Compound  Space group  Method  Remark  Result  measured
1T-platinum disulfide  -  HSE06+D3  -  highest phonon at Γ with LO-TO splitting 360 cm⁻¹  -
rocksalt strontium sulfide  -  revPBE+D3  -  highest phonon at Γ with LO-TO splitting 291 cm⁻¹; LO phonon at Γ 291 cm⁻¹  zone-centre LO phonon 284 cm⁻¹ (NaCl type)
rocksalt ytterbium telluride  -  vdW-DF3-opt2  the same as without the splitting, since it is a metal in vdW-DF3-opt2  highest phonon at Γ with LO-TO splitting 121 cm⁻¹  zone-centre LO phonon 145 cm⁻¹ (IR)
cubic chromium nitride  -  PBE+D3  the same as without the splitting, since it is a metal in PBE+D3  highest phonon at Γ with LO-TO splitting 548 cm⁻¹  -
α-tin  -  PET-OMat, harmonic, on a structure that the potential relaxed and DFT didn't  the same as without the splitting, since it has no polar mode  highest phonon at Γ with LO-TO splitting 178 cm⁻¹  zone-centre LO phonon 200 cm⁻¹ (α, 90 K, inelastic neutron scattering)
powellite (calcium molybdate)  -  revPBE  -  highest phonon at Γ with LO-TO splitting 874 cm⁻¹  -
lithium fluoride  -  r2SCAN+D3  -  highest phonon at Γ with LO-TO splitting 673 cm⁻¹; LO phonon at Γ 673 cm⁻¹  zone-centre LO phonon 663 cm⁻¹ (rock-salt, far-IR reflectance)
chalcopyrite CuGaS2  I-42d  r2SCAN0  -  highest phonon at Γ with LO-TO splitting 410 cm⁻¹  -
Li2ZrF6  P-31m  PBE+D3  -  highest phonon at Γ with LO-TO splitting 614 cm⁻¹  -
tungsten oxytetrachloride  I4  revPBE  -  highest phonon at Γ with LO-TO splitting 1012 cm⁻¹  -
rubidium cobalt fluoride  Pm-3m  r2SCAN+U  with HSE06's ε∞  highest phonon at Γ with LO-TO splitting 477 cm⁻¹  -
rocksalt lithium chloride  Fm-3m  PBE+D3  -  highest phonon at Γ with LO-TO splitting 408 cm⁻¹; LO phonon at Γ 408 cm⁻¹  zone-centre LO phonon 398 cm⁻¹ (derived from TO frequency and measured dielectric constants, Lyddane-Sachs-Teller relation)
magnesium aluminate spinel  Fd-3m  BLYP  -  highest phonon at Γ with LO-TO splitting 807 cm⁻¹  -
rocksalt ytterbium monosulfide  -  OFR2  the same as without the splitting, since it is a metal in OFR2  highest phonon at Γ with LO-TO splitting 237 cm⁻¹  zone-centre LO phonon 276 cm⁻¹ (77 K, IR)
rocksalt sodium fluoride  Fm-3m  DFT (r2SCAN)  -  highest phonon at Γ with LO-TO splitting 423 cm⁻¹; LO phonon at Γ 423 cm⁻¹  zone-centre LO phonon 414 cm⁻¹ (infrared reflectivity oscillator fit)
K2CrO4  Pnma  HSE06+D3  -  highest phonon at Γ with LO-TO splitting 1027 cm⁻¹  -
germanium  -  r2SCAN0  the same as without the splitting, since it has no polar mode  highest phonon at Γ with LO-TO splitting 312 cm⁻¹  zone-centre LO phonon 301 cm⁻¹ (300 K)
scheelite calcium tungstate  -  PBEsol, harmonic, on the crystal relaxed again in that  -  highest phonon at Γ with LO-TO splitting 906 cm⁻¹  -
zircon-type scandium phosphate  -  BLYP  -  highest phonon at Γ with LO-TO splitting 1128 cm⁻¹  -
Bi2Mo2O9  P2_1/c  DFT-LDA  -  highest phonon at Γ with LO-TO splitting 915 cm⁻¹  -
monoclinic gallium(III) sulfide  Cc  revPBE  -  highest phonon at Γ with LO-TO splitting 405 cm⁻¹  Ga2S3 (γ, F-43m): zone-centre LO phonon 10.8 THz (298 K, infrared reflectivity)
rock-salt KBr  Fm-3m  DFT-LDA  -  highest phonon at Γ with LO-TO splitting 172 cm⁻¹; LO phonon at Γ 172 cm⁻¹  zone-centre LO phonon 166 cm⁻¹
potassium lutetium tungstate  C2/c  revPBE+D3  -  highest phonon at Γ with LO-TO splitting 916 cm⁻¹  -
lithium nickel phosphate  Pnma  DFT (r2SCAN)  with HSE06's ε∞  highest phonon at Γ with LO-TO splitting 1178 cm⁻¹  -
cadmium silicon phosphide  I-42d  revPBE  -  highest phonon at Γ with LO-TO splitting 475 cm⁻¹  -
zirconium silicon sulfide  P4/nmm  r2SCAN-L  the same as without the splitting, since it is a metal in r²SCAN-L  highest phonon at Γ with LO-TO splitting 343 cm⁻¹  -
tetragonal rutile tin dioxide  -  DFT (PBEsol)  -  highest phonon at Γ with LO-TO splitting 733 cm⁻¹  -
rock-salt RbCl  Fm-3m  hybrid DFT (HSE06)  -  highest phonon at Γ with LO-TO splitting 166 cm⁻¹; LO phonon at Γ 166 cm⁻¹  zone-centre LO phonon 173 cm⁻¹ (NaCl structure, 80 K, inelastic neutron scattering)
platinum diselenide  P-3m1  revPBE  it relaxed far from the starting structure  highest phonon at Γ with LO-TO splitting 220 cm⁻¹  -
tungsten ditelluride  Pmn2_1  vdW-DF2  the same as without the splitting, since it is a metal in vdW-DF2  highest phonon at Γ with LO-TO splitting 210 cm⁻¹  -
rocksalt manganese(II) oxide  -  DFT (r2SCAN)  with HSE06's ε∞  highest phonon at Γ with LO-TO splitting 549 cm⁻¹; LO phonon at Γ 549 cm⁻¹  zone-centre LO phonon 550 cm⁻¹ (rocksalt, 298 K, IR reflectance)
β-manganese sulfide  F-43m  r2SCAN, with HSE06's ε∞  -  highest phonon at Γ with LO-TO splitting 350 cm⁻¹; LO phonon at Γ 350 cm⁻¹  -